First-principles data

With GGA-PBEsol, we obtain for Ag$_{3}$K$_{3}$P$_{2}$ (space group R-3m, #166) a hole mass (harmonic mean over directions) of 0.520 m_e, a shear modulus (Hill average) of 12.35 GPa, a Young's modulus (Hill average) of 32.44 GPa, an elastic constant C11 of 48.53 GPa and an elastic constant C12 of 14.29 GPa.

With r2SCAN meta-GGA, we obtain for Al$_{4}$CO$_{4}$ (space group Cmc2$_{1}$, #36) ((001)-plane biaxial strain: +0.5%) an energy relative to the unstrained cell of 0.496 meV/atom and a mean in-plane stress, positive in tension of 1.282 GPa.